compound	space group	method	remark	highest zone-center phonon [cm⁻¹]
Bi2NiO6	P4_2/mnm	r²SCAN+U	without LO-TO splitting	665
B11 ZrAg	P4/nmm	DFT (r2SCAN)	without LO-TO splitting	211
TlSmTe2	R-3m	r²SCAN+rVV10	without LO-TO splitting	143
HfTiS4	C2/m	r²SCAN+rVV10	without LO-TO splitting	353
CaCd2P2	P-3m1	DFT (r2SCAN)	without LO-TO splitting	256
potassium hexachlorotechnetate	Fm-3m	r²SCAN+rVV10	has imaginary modes; without LO-TO splitting	346
AgCrTiS4	Cm	DFT (r2SCAN)	without LO-TO splitting	374
PrIr2B2	Fddd	DFT (r2SCAN)	without LO-TO splitting	800